Calculated properties

Neutral antisite Rh on the Pd sublattice in tetragonal RuRh<sub>5</sub>Pd<sub>2</sub> (I4/mmm) (supercell of 32 atoms) was studied in DFT (LDA), where its DOS within ~0.4 eV of E<sub>F</sub> equals 1.307 states/eV per atom. hexagonal ZrIrSn (P-62c) was studied in DFT-r2SCAN, where its DOS within ~0.4 eV of E<sub>F</sub> equals 0.332 states/eV per atom.